When the bcc-W(110)/B1-TiN(001)/bcc-W(110) trilayer with 2 atomic layers of TiN (listed from the bottom up, matched at 15:12:15 surface cells, strained by up to 2.2%, each crystal's close-packed rows turned from the last one's by 8° then 8°) is calculated with PBEsol + SOC + Landauer transport (remark: the same calculation in r2SCAN missed its lab check on sharp joins of pure metals; an idealized interface), the AR is 2.37 fΩ m², the average probability of electron reflection is 64.0 % and the Landauer–Büttiker conductance per unit area is 0.2698 ×10¹⁵ S/m².
We ran r2SCAN+rVV10 on wurtzite ZnO with Hf on 4.17% of the cation sites and compensating vacancies on 4.17% of the cation sites (stress-free, one quasi-random Zn44Hf2O48 cell) (remark: not checked against measurements) and found that its lattice constant a is 3.247 Å and its lattice constant c is 5.131 Å.
When the band of the bend of OH bonded to Si (mixed with the rock of CH3 bonded to N; the highest in wavenumber of 3 such; one mode per cell) at the reacting site after the step O-H* + HfCp(NMe2)3 → O-Hf(C5H5)(NMe2)2* + HNMe2 on α-cristobalite SiO2(101) slab bearing 4.9 single silanols (≡Si-OH) per square nanometer of surface (1.6 nm² cell) is calculated with r2SCAN+rVV10 (remark: the product may have lower forms), the participation of the named motion in the band is 47 %.
We ran DFT-r2SCAN on an O atom (bonded to 3 In and 1 Zn; 3.99 Å from the defect) at interstitial H (charge +1; as a hydroxyl; nearest metals In at 2.6 Å, In at 2.6 Å, In at 2.8 Å, In at 2.9 Å and In at 3.1 Å) in amorphous In-Ga-Zn-O (In:Ga:Zn = 3:1:1) (remark: such values missed their lab check; a learned potential made the glass) and found that its oxygen-17 quadrupolar coupling C_Q is 3.01 MHz and its quadrupolar asymmetry parameter ηQ is 0.19.